First-principles data

| Compound | Space group | Functional | Result |
|---|---|---|---|
| tetragonal UAsP | P4/nmm | r²SCAN+rVV10 | volume 20 Å^3/atom |
| rhombohedral ZnMnO3 | R3c | PBE | magnetization M 0.0 Bohr magnetons per atom |
| rhombohedral Ti3NH4 | R-3m | r2SCAN | E_form -0.9 eV atom⁻¹ |
| Rb3NiO4 | I-42m | r2SCAN | magnetization M 0.1 Bohr magnetons per atom |